First-principles data

| Crystal | Space group | Case | Method | Result |
|---|---|---|---|---|
| ScTa2AlC2 | P6_3/mmc, No. 194 | wavelength: 633, thickness: 10 | PBEsol | least plasma energy over polarisations 2.48 eV; ratio of the second-greatest to the greatest of the three principal plasma energies 1; reflectance at 633 nm 51 %; plasmonic quality −ε1/ε2 at 633 nm 0.00; lightness L* 76; redness a* -1 |
| Sc4Se4S | P-1, No. 2 | - | r2SCAN | least plasma energy over polarisations 2.30 eV; share of sunlight that a flat surface absorbs 64 %; transmittance of daylight through a film 200 nm thick 11 % |
| Na4PtH4 | I4/m, No. 87 | - | r2SCAN+rVV10 | least plasma energy over polarisations 3.30 eV; share of sunlight that a flat surface absorbs 50 %; plasmonic quality −ε1/ε2 at 633 nm 0.50; reflectance at 633 nm 43 %; transmittance of daylight through a film 10 nm thick 67 %; contrast of the reflectance between polarisations at 633 nm 51 points |
| CaHf2S4 | P2/m | - | r2SCAN | least plasma energy over polarisations 1.89 eV; share of sunlight that a flat surface absorbs 56 %; plasmonic quality −ε1/ε2 at 633 nm 0.00; reflectance at 633 nm 15 %; transmittance of daylight through a film 10 nm thick 79 %; contrast of the reflectance between polarisations at 633 nm 22 points |